Computed values

Formula, Symmetry, System, Method, Remark, Result
Mg6Zr2C, P-3m1, "(0001) facet, slab: large", "BEEF-vdW, on RPBE's structures", -, "ΔE_ads of H* (DFT, BEEF-vdW) -0.04 eV; ΔE_ads of N* (DFT, BEEF-vdW) -0.66 eV; ΔE_H* − ΔE_N* from BEEF-vdW 0.62 eV"
La3SmInSbAs3, P4/nmm, "(001) facet, slab: large", "BEEF-vdW, on RPBE's structures", -, "ΔE_ads of H* (DFT, BEEF-vdW) 0.82 eV; BEEF-vdW-computed energy of adsorption for CO -0.54 eV; BEEF-vdW adsorption energy of H relative to that of CO 1.36 eV"
NiP, Pbca, "(001) surface, slab: large", "BEEF-vdW, on RPBE's structures", -, "ΔE_ads of H* (DFT, BEEF-vdW) -0.13 eV; ΔE_ads of S* (DFT, BEEF-vdW) -0.23 eV; ΔE_H* − ΔE_S* from BEEF-vdW 0.10 eV"
Ti8Ta4PtAu11C8, R-3m, "(0001) facet, slab: large", "BEEF-vdW, on RPBE's structures", -, "ΔE_ads of H* (DFT, BEEF-vdW) -0.22 eV; BEEF-vdW-computed energy of adsorption for OH 0.62 eV; BEEF-vdW adsorption energy of H relative to that of OH -0.84 eV"
Ti2CS2, P-3m1, "(0001) facet, slab: large", "BEEF-vdW, on RPBE's structures", -, "ΔE_ads of H* (DFT, BEEF-vdW) 0.23 eV"
ZrTa2C, Cmmm, (100) facet, "BEEF-vdW, on RPBE's structures", -, "ΔE_ads of H* (DFT, BEEF-vdW) -1.08 eV"
Ge34Sb5, P-1, (001) facet, "BEEF-vdW, on RPBE's structures", relaxed again to a volume 9% larger than its try's, "ΔE_ads of H* (DFT, BEEF-vdW) -0.13 eV; BEEF-vdW-computed energy of adsorption for OH -0.30 eV; BEEF-vdW adsorption energy of H relative to that of OH 0.17 eV"
Ta4Ir5Al, P2/m, (001) surface, "BEEF-vdW, on RPBE's structures", -, "ΔE_ads of H* (DFT, BEEF-vdW) -0.30 eV; BEEF-vdW-computed energy of adsorption for OH -0.77 eV; BEEF-vdW adsorption energy of H relative to that of OH 0.47 eV"
Ti3GeSi2, Cmcm, "(113) facet, slab: large", "BEEF-vdW, on RPBE's structures", -, "ΔE_ads of H* (DFT, BEEF-vdW) -0.22 eV; ΔE_ads of N* (DFT, BEEF-vdW) -1.12 eV; ΔE_H* − ΔE_N* from BEEF-vdW 0.91 eV"
B2 TiRu, -, "(110) facet, slab: large", "BEEF-vdW, on RPBE's structures", -, "ΔE_ads of H* (DFT, BEEF-vdW) -0.79 eV"
Cu3SbTe4, Pmn21, "(010) facet, slab: large", "BEEF-vdW, on RPBE's structures", -, "ΔE_ads of H* (DFT, BEEF-vdW) 0.31 eV; BEEF-vdW-computed energy of adsorption for CO -0.45 eV; BEEF-vdW adsorption energy of H relative to that of CO 0.75 eV"
NiB, Cmcm, "(111) surface, slab: large", "BEEF-vdW, on RPBE's structures", -, "ΔE_ads of H* (DFT, BEEF-vdW) -0.31 eV; ΔE_ads of S* (DFT, BEEF-vdW) -1.43 eV; ΔE_H* − ΔE_S* from BEEF-vdW 1.13 eV"
Ti3ZnGa6Al2, P4/mmm, "(113) facet, slab: large", "BEEF-vdW, on RPBE's structures", -, "ΔE_ads of H* (DFT, BEEF-vdW) -0.03 eV; ΔE_ads of N* (DFT, BEEF-vdW) -0.64 eV; ΔE_H* − ΔE_N* from BEEF-vdW 0.61 eV"
Pt18Te17, Cm, "(001) facet, slab: large", "BEEF-vdW, on RPBE's structures", -, "ΔE_ads of H* (DFT, BEEF-vdW) 0.00 eV; BEEF-vdW-computed energy of adsorption for OOH 3.60 eV; BEEF-vdW adsorption energy of H relative to that of OOH -3.59 eV"
WCrAs4, C2/m, "(001) surface, slab: large", "BEEF-vdW, on RPBE's structures", -, "ΔE_ads of H* (DFT, BEEF-vdW) 0.21 eV"
C15 YRh2, -, "(111) facet, slab: large", "BEEF-vdW, on RPBE's structures", -, "ΔE_ads of H* (DFT, BEEF-vdW) -0.56 eV; BEEF-vdW-computed energy of adsorption for CH3 0.04 eV; BEEF-vdW adsorption energy of H relative to that of CH3 -0.60 eV"
NbSiAs, P4/nmm, "(001) facet, slab: large", "BEEF-vdW, on RPBE's structures", -, "ΔE_ads of H* (DFT, BEEF-vdW) 0.13 eV; BEEF-vdW-computed energy of adsorption for OH 0.37 eV; BEEF-vdW adsorption energy of H relative to that of OH -0.24 eV"